First-principles data

formula, case, theory, ¹⁴N nuclear quadrupole coupling constant [MHz], ∫(ρ↑ − ρ↓) dV over the atom's Voronoi cell [electrons]
AlN (aluminum nitride), "carbon–oxygen defect pair (C_N–O_N), charge +1, spin 1/2, about C1 symmetry, nucleus: N with 4 Al at 1.86 to 1.94 Å, 3.08 Å from the atom with the most spin", r²SCAN on HSE06 geometries, 0.41, 0.055